crystal & space group & theory & calculated electronic band gap [eV] \\
\hline
Ga4SbAsBi2 & I-4 & r²SCAN+SOC & 0.00 \\